DFT results

solid Ru(C11H18)(cod) (C11H18 has SMILES C=C(CC(C)=C([CH2-])C)[C-](C)C), molecular crystal, space group P21/c, 4 formula units per primitive cell by r2SCAN+rVV10//rev-vdW-DF2 (remark: the same calculation in rev-vdW-DF2 missed its lab check on differences between like compounds) → static energy of sublimation ΔE$_{sub}$, phonons and molecular vibrations excluded 131.9 kJ/mol, enthalpy of sublimation at 298 K, estimated as the static sublimation energy minus 2RT 127.0 kJ/mol